| Formula | System | Method | Remark | Position of the +4/+2 defect level above the bixbyite In₂O₃ valence band maximum [eV] |
|---|---|---|---|---|
| an O vacancy with added 2 H near the interface of amorphous Al2O3 on bixbyite In2O3(001) | 4.7 Å into the bixbyite In2O3 from interface 1 | HISS | one site in one model; the passivant doesn't stay bonded at the defect; the same calculation in HSE06 missed its lab check | 2.60 |